B diffusion along the Σ11 (113)[1-10] symmetric tilt grain boundary in bcc W / RPBE (remark: the same calculation in r2SCAN missed its lab check) / solute segregation energy from the preferred site in bulk tungsten (negative for binding) -4.12 eV